First-principles data

With r2SCAN+rVV10, we obtain for layered hexagonal phase of Al0.75Sc0.25N with hafnium on 6.25% of the cation sites and a compensating cation-vacancy concentration of 2.08% of those sites, constrained to stay flat (in-plane cell vectors of the wurtzite phase's (0001) plane scaled by -3% biaxial strain, one special quasi-random Al32Sc12Hf3N48 cell) an effective coordination number of N of 3.1 and a mean bond length at N sites of 1.842 Å.

With r2SCAN+rVV10, we obtain for zinc and tin co-doped GaN, rocksalt phase, at 8.33% and 8.33% of the cation sites, respectively (relaxed lattice parameters and positions (zero stress), one Ga40Zn4Sn4N48 SQS, no configurational averaging) an effective coordination number of N of 5.9 and a mean bond length at N sites of 2.123 Å.

With r2SCAN+rVV10, we obtain for GaN, layered hexagonal, buckling suppressed by constraint, cation-site dopants Li (16.7%) and Nb (16.7%) (relaxed lattice parameters and positions (zero stress), one Ga32Li8Nb8N48 SQS, no configurational averaging) an effective coordination number of N of 3.9 and a mean bond length at N sites of 1.980 Å.

With r2SCAN+rVV10, we obtain for GaN, layered hexagonal, buckling suppressed by constraint, cation-site dopants Zn (12.5%) and W (4.17%) (relaxed lattice parameters and positions (zero stress), one Ga40Zn6W2N48 SQS, no configurational averaging) an effective coordination number of N of 3.5 and a mean bond length at N sites of 1.945 Å.

Calculations on layered hexagonal (held flat) AlN with Zn on 8.33% of the cation sites and Ti on 8.33% of the cation sites (clamped to the wurtzite phase's (0001) plane at -1% biaxial strain, one quasi-random Al40Zn4Ti4N48 cell) with r2SCAN+rVV10 yield an effective coordination number of N of 3.4 and a mean bond length at N sites of 1.817 Å.

With r2SCAN+rVV10, we obtain for AlN, layered hexagonal, buckling suppressed by constraint, cation-site dopants Ca (8.33%) and Sn (8.33%) (relaxed lattice parameters and positions (zero stress), one Al40Ca4Sn4N48 SQS, no configurational averaging) an effective coordination number of N of 4.3 and a mean bond length at N sites of 1.978 Å.

Calculations on Sr+Ge co-substituted AlN in the zinc blende structure (cation site fractions: Sr 4.17%, Ge 4.17%) (relaxed lattice parameters and positions (zero stress), one Al44Sr2Ge2N48 SQS, no configurational averaging) with r2SCAN+rVV10 yield an effective coordination number of N of 3.8 and a mean bond length at N sites of 1.896 Å.

With r2SCAN+rVV10, we obtain for rock salt GaN with Mg on 37.5% of the cation sites and W on 12.5% of the cation sites (stress-free, one quasi-random Ga24Mg18W6N48 cell) an effective coordination number of N of 5.4 and a mean bond length at N sites of 2.111 Å.